We ran rev-vdW-DF2 on splitting of CHCHCCH(O)CH2CHCC* into co-products CHCHCCHO* and CH2CHCC* on the (100) face of rhodium and found that its stretched C–C distance of the dissociating bond in the transition state is 2.13 Å, its abs(ν_imag) at the TS, rigid slab is 490 cm^-1, its net atomic Bader charges summed over the adsorbate in the transition state is -1.14 e and its zero-point energy contribution to the forward activation barrier is -0.12 eV.
We ran r2SCAN+rVV10 on r2SCAN geometries on the recoil ejection of Hf from the surface of amorphous HfO2 slab, bare before O was replaced by 2 Cl at 0.8 per nm² (kick along the outward normal to the Hf atom, which has 5 Hf-O and 1 Hf-Cl bonds to the surface and lies 1.50 Å below the highest atom, 1.19 nm² cell at 0 K) (remark: not checked against measurements; a learned potential made the glass) and found that its neutral Hf removal energy at frozen geometry is 24.22 eV.
We ran RPBE//rev-vdW-DF2 on the reaction Ru(CH3)Cp(CO)2* → Ru(CH3)Cp(CO)* + CO* on Ru(0001) precovered with 10.1 O per nm² (1.59 nm² cell) (remark: the reactant is unbound in this method, so this means little) and found that its intrinsic activation energy of the surface step, from the adsorbed reactant is 0.20 eV.
When a H atom occupying a Sb lattice site in ordered AlSb0.125As0.875 in F-43m (an ordered alloy) is calculated with r2SCAN with HSE06 band edges, the trap level E_t − E_v (0/+2) is 0.65 eV and the trap depth E_c − E_t (0/+2) is 1.00 eV.
When a Ge dangling bond (backed by three Ge) near the interface of GeO2 on Ge(001) (0.9 Å into the Ge from interface 1, total charge 0, reaction: among the atoms of Ge• + NH3, a step that breaks Ge-Ge and N-H and forms Ge-H and Ge-N) is calculated with r2SCAN+rVV10 + transition-state theory with a kT/h prefactor (remark: one path at one site in one model; a more direct path may be much lower; may include a change elsewhere in the stack; more than one step, with one saddle converged; not checked against measurements), the order of magnitude, log10(k/s⁻¹), of the forward rate with zero-point vibrational energy correction at 125 °C is -14.3 and the order of magnitude, log10(k/s⁻¹), of the forward rate with zero-point vibrational energy correction at 400 °C is -2.9.
We ran r²SCAN on a Mg atom occupying an Al lattice site neighboring an O vacancy defect in corundum (Al2O3) (net spin 0 μB at charge +1 and 1 μB at charge 0) (remark: from an extrapolated curve; such barriers missed their lab check, and real ones can be far lower) and found that its classical electron capture barrier at charge +1 from the configuration coordinate diagram is 1.17 eV.
We ran PBEsol on polar orthorhombic (Pca21) ZrO2 with Sc on 12.5% of the cation sites and Mo on 6.25% of the cation sites (stress-free, one quasi-random Zr26Sc4Mo2O64 cell, uniform polarization reversal with the polar and spacer layers swapping roles) (remark: the same calculation in r2SCAN+rVV10 missed its lab check; another path to the same state is lower; real films switch at far lower fields) and found that its theoretical intrinsic coercivity from the steepest slope of the polarization-reversal path, forward is 10.2 MV/cm and its intrinsic coercive field for backward switching, from the steepest slope of the energy path is 11.1 MV/cm.
We ran r2SCAN+rVV10 on initially bare GaAs(110), after adsorbing 4.4 Br per nm² (1.35 nm² cell) (remark: a rebuilt layer, which a real surface needn't reach; this method missed its lab check on level shifts) and found that its valence-band maximum (VBM) of the upper half-slab on the absolute vacuum scale is -5.99 eV and its LUMO level of the upper half of the slab relative to vacuum is -4.65 eV.
We ran DD-PBE0 on HSE06 geometries on Ge on a lattice site neighboring a native C interstitial in diamond (C) (charge +1, spin 1/2, about C1 symmetry, nucleus: C with 4 C at 1.52 to 1.56 Å, 2.28 Å from the atom with the most spin) and found that its isotropic HFCC for ¹³C is 22.3 MHz, its anisotropic ¹³C HFC A_aniso (A∥ = A_iso + 2A_aniso) is 2.53 MHz and its spin-up minus spin-down electron count in the atom's Voronoi cell is 0.018 electrons.
When an O atom (bonded to 1 In and 2 Ga; 2.51 Å from the defect) at an O vacancy holding one H (charge -1; as H on metal; the missing O was bonded to 1 In and 2 Ga; nearest metals In at 1.8 Å, Ga at 1.8 Å, Ga at 2.4 Å, Zn at 2.8 Å and In at 2.9 Å) in amorphous In-Ga-Zn-O (In:Ga:Zn = 2:3:1) is calculated with r²SCAN (remark: such values missed their lab check; a learned potential made the glass; metals trap two of the electrons, and in HSE06 such forms are almost never as stable as charge +1), the ¹⁷O quadrupolar coupling constant C_Q is 4.54 MHz and the electric-field-gradient (EFG) asymmetry η is 0.88.
When an Al atom occupying a Zr lattice site neighboring a Sc atom occupying a Zr lattice site in monoclinic ZrO2 in P2_1/c (charge -1, spin 1/2, about C1 symmetry, nucleus: Sc with 7 O at 2.06 to 2.37 Å, part of the defect, 2.37 Å from the atom with the most spin) is calculated with r2SCAN on HSE06 geometries (remark: this charge is never the stable one), the spin-up minus spin-down electron count in the atom's Voronoi cell is -0.009 electrons.
When the reaction HfCp2Cl2(g) + 22/7 SiH2I2(g) → HfSi(s) + 10/7 CpH(g) + SiI4(g) + 10/7 C2H4(g) + 8/7 SiI2(g) + 2 HCl(g) is calculated with optB88-vdW//rev-vdW-DF2 (remark: this method missed its lab check, putting depositions too far uphill), the ΔE_elec of reaction is 5.12 eV, the thermodynamic driving force as ΔG of reaction at 200 °C, each gas at 1 bar is 3.23 eV, the thermodynamic driving force as ΔG of reaction at 300 °C, each gas at 1 bar is 2.82 eV and the thermodynamic driving force as ΔG of reaction at 400 °C, each gas at 1 bar is 2.41 eV.
We ran rev-vdW-DF2//r2SCAN+rVV10 on the reaction Al(CH3)2* + H* → AlCH3* + CH4(g) (elimination from an adsorbed fragment; the group's CH3 leaves with the other site's H) at two bonded surface atoms (Ga-H and N-Al(CH3)2) on otherwise bare GaN(10-10) (1.32 nm² cell) (remark: not checked against measurements; the surface rearranged as it relaxed) and found that its ΔE_des of the gaseous product is 0.21 eV.
When a neutral Mo vacancy defect in Al1 Mo3 in Pm-3n (rich limits set by the pure elements or spontaneous vacancies, ignoring other compounds) is calculated with r²SCAN (remark: not checked against measurements), the Mo-rich formation energy is 3.36 eV and the Al-rich formation energy is 3.02 eV.
We ran HSE06 on a Si vacancy near the interface of SiO2 on Si(111) (7.8 Å into the Si from interface 2, at a site bonded to 4 Si) (remark: one site in one model; one charge is only metastable; a nearby site is lower; a lower state of another sort isn't counted; this method missed its lab check) and found that its E − E_v of Si for the vertical +1 → 0 transition is 0.29 eV, its relaxation energy after the vertical transition from charge +1 to 0 is 0.32 eV and its 1D configuration coordinate offset ΔQ, charge states +1/0 is 9.8 amu^½ Å.
When a single Pt adatom at an A step (with a square microfacet) of Ni(111) is calculated with RPBE, the minimum Ni distance at the step's foot is 2.50 Å, the q_Bader at the step foot is -0.47 e and the unsigned Hirshfeld atomic spin moment at the foot of the step is 0.40 Bohr magnetons.
When the reaction CH2* → CH* + H* (decomposition of an adsorbed fragment; the group's H moves to a surface Ge atom that is bonded to its site) bridging neighbouring atoms of two dimers in one row (Ge and Ge) on otherwise adsorbate-free Ge(001)-(2×1) (2.56 nm² cell) is calculated with RPBE//r2SCAN+rVV10 (remark: r2SCAN+rVV10 missed its lab check on barriers; other bonds change too; the surface rearranged as it relaxed), the reverse activation energy is 2.04 eV.
When an O atom (bonded to 2 Ga and 1 Zn at 1.80 to 1.97 Å) in non-crystalline Ga-Zn oxide of metal composition Ga:Zn = 2:1 (defect-free, quenched sample 7) is calculated with LAK on r2SCAN geometries (remark: such values missed their lab check; a learned potential made the glass), the ¹⁷O quadrupolar coupling constant C_Q is 4.52 MHz.
When the band of the rock of CH3 bonded to N (mixed with the antisymmetric N-C stretch of CH3 bonded to N; bend of OH bonded to Si; the 2nd highest in wavenumber of 3 such; 10 modes per cell) at the reacting site after the step O-SiMe3* + Sn(NMe2)4 → O-Sn(NMe2)3* + SiMe3(NMe2) (earlier: SiMe3(NMe2) binds at O-H and loses NMe2 as HNMe2) on (101)-oriented alpha-cristobalite SiO2 with 4.9 Q3 Si-OH surface sites per nm² (1.6 nm² cell) is calculated with r2SCAN+rVV10 (remark: the product may have lower forms), the contribution of the assigned motion to the band is 70 %.
We ran HSE06 on r2SCAN+rVV10 geometries on Ca and Si co-doped wurtzite GaN (16.7% and 16.7% of cation sites, respectively) ((0001) film at +2% biaxial strain, one quasi-random Ga32Ca8Si8N48 cell, uniform polarization reversal through the layered hexagonal structure) and found that its computed energy gap (at the transition state) is 2.39 eV.
We ran r²SCAN on a Mg atom occupying an Al lattice site neighboring an Al vacancy defect in rhombohedral LaAlO3 in R-3c (charge -2) and found that its Bader charge on a single O atom at 2.8 Å from the defect centre is -1.52 e, its Bader charge on a single La atom at 2.8 Å from the defect centre is 2.12 e, its Bader charge on a single O atom at 3.0 Å from the defect centre is -1.44 e, its Bader charge of one O atom 3.9 Å from the defect center (lower value of the 2 types at that distance) is -1.52 e, its partial charge q from Bader analysis of one O atom 3.9 Å away from the defect center, the higher in signed value of 2 types there is -1.45 e and its Bader charge on a single La atom at 4.4 Å from the defect centre is 2.13 e.
When Nb_4 on β-Mo2N-structured tetragonal W2N(001), bare surface (unreacted with the surface) is calculated with r2SCAN+rVV10 (remark: this method missed its lab check; rests on an intact structure that is metastable against reacting with the surface; the program warned about an electronic state; the slab's magnetism may be an artefact; the surface is metastable, as it has a lower form), the energy of the non-flat (heaped or upright) geometry referenced to the flat-lying geometry is 2.77 eV.
We ran ωB97M-V/SMD//B3LYP-D4 on the aqueous cleavage of the Si-C bond of SiH-CH2 at a corner of the cage Si4(CH2)6, whose other corners bear H (a cluster model of SiC) by F⁻ (3 further explicit waters, etchant at 1 mol/L, associative path) (remark: this method missed its lab check; a lower path may exist) and found that its contribution of the gas-phase electronic energy to Δ‡G at T = 25 °C is 25.2 kJ mol⁻¹, its solvation part of ΔG_act (continuum model, T = 25 °C) is 87.7 kJ mol⁻¹, its zero-point component ΔE_ZPE of the Gibbs activation energy at 25 °C is -0.2 kJ mol⁻¹, its thermal enthalpy component of the free energy barrier at 25 °C is 0.3 kJ mol⁻¹ and its entropic barrier −TΔS‡ at 25 °C is 54.4 kJ mol⁻¹.
We ran DD-PBE0 + transition-state theory with r2SCAN prefactors on interstitial H in amorphous In-Si oxide (In:Si = 5:1) (155-atom sample no. 3) (remark: a learned potential made the glass; the activation energy is too high, to judge by measurements on In-Ga-Zn oxides) and found that its Arrhenius E_a of defect diffusivity D, charge +1, 100–400 °C is 1.47 eV and its base-10 logarithm of the diffusivity prefactor D_0 in cm²/s in the +1 charge state, 100–400 °C is -1.1.
We ran r2SCAN+rVV10 on an O dangling bond (back-bonded to two Hf atoms) with added H near the amorphous HfO2/monolayer MoS2 interface (1.2 Å into the amorphous HfO2 from interface 1) (remark: one site in one model; this method missed its lab check) and found that its oxygen-hydrogen bond length, charge state 0 is 0.964 Å, its harmonic O-H stretch wavenumber, charge state 0 is 3702 cm^-1, its anharmonic O-H stretch vibration wavenumber, q = 0 is 3479 cm^-1, its harmonic O–²H stretching frequency, charge state 0 is 2695 cm^-1 and its O-D stretch frequency including anharmonicity, defect charge 0 is 2577 cm^-1.
We ran r²SCAN on a N atom occupying an O lattice site neighboring a Ta atom occupying a Hf lattice site in ordered Hf0.5Zr0.5O2 in Pc (polar orthorhombic phase, Hf and Zr in alternate (001) planes, charge +2, on the O site with 2 Hf at 2.04 to 2.13 Å and 1 Zr at 2.17 Å, atom: N with 1 O at 1.55 Å, 1 Ta at 2.13 Å, 1 Hf at 2.18 Å and 1 Zr at 2.33 Å, part of the defect) and found that its ground-state Bader charge of N is -0.93 e.
When vacancy-mediated Cr diffusion in Al1 Ru1 in Pm-3m (on Al's site, paired with a vacancy of Al) is calculated with optB86b-vdW on r2SCAN geometries (remark: the same calculation in r2SCAN missed its lab check; the vacancy wasn't relaxed in its final electronic state), the activation energy of diffusion at a fixed vacancy concentration is 3.35 eV.
When Ni(PF3)4* ⟶ Ni(PF3)3* + PF3* on Ni/Si-terminated NiSi(111) with an Cl areal density of 5.2 atoms per nm² (1.54 nm² cell) is calculated with rev-vdW-DF2 (remark: this method missed its lab check on clean surfaces' barriers; the barrier may be too high, as the path starts above the reactants' lowest state; the layer rearranges into a higher form than its reference, and a lower one may exist; the search may have missed a lower arrangement of the layer), the intrinsic activation energy of the surface step, from the adsorbed reactant is 1.60 eV and the transition-state level on the energy profile, with the gas-phase reactant as zero is 1.09 eV.
We ran ωB97X-D3(BJ) on the barrier-top structure of the gas-phase oxygen transfer IrCl3 + N2O → IrOCl3 + N2 (singlet path) and found that its magnitude of the imaginary vibrational frequency is 792 cm^-1, its length of the additional Ir-N bond between the two reactants is 3.00 Å, its Mayer bond order of the extra iridium–nitrogen bond connecting the two reactant fragments is 0.13 and its Hirshfeld partial charge summed over the first reactant's atoms is -0.08 e.
We ran r2SCAN+rVV10//rev-vdW-DF2 on CO2 on Al-terminated Ni2Al3(10-11) (remark: the same calculation in rev-vdW-DF2 missed its lab check on binding energies) and found that its ΔG_ads (harmonic approximation, 200 °C, 10 Pa) is -0.86 eV, its ΔG_ads (harmonic approximation, 300 °C, 10 Pa) is -0.60 eV and its ΔG_ads (harmonic approximation, 400 °C, 10 Pa) is -0.35 eV.
We ran r2SCAN+rVV10 on an unsaturated bond on a Si atom bonded to three O atoms, close to the interface of SiO2 on Si0.5Ge0.5(001) strained to match Si (3.6 Å into the amorphous SiO2 from interface 2, total charge 0, reaction: Si-F + H2O → Si-OH + HF) (remark: one path at one site in one model; the products have a lower arrangement; not checked against measurements) and found that its final-state energy E_FS measured from the neutral passivated site and gas-phase H2O at infinite separation is 0.17 eV.
When the gas-phase protolysis MnCp2 + PH3 → Mn(PH2)Cp + CpH is calculated with PBE0-D3(BJ)//ωB97X-D3(BJ) (remark: the same calculation in ωB97M-V missed its lab check on transition metals' reaction enthalpies; a ground state's spin is unsure), the enthalpy change from reactants to products at 298 K is 56.2 kJ mol⁻¹.